compound	symmetry	method	unit-cell parameter a [Å]	unit-cell parameter b [Å]	c [Å]	crystal density [g cm⁻³]	average nearest-neighbour interatomic distance [Å]	average distance d_avg from Cd to the 12 nearest atoms [Å]
monoclinic Ti-Cd compound Ti5Cd	P2/m, monoclinic	r²SCAN	4.189	4.143	6.456	5.512	2.861	2.950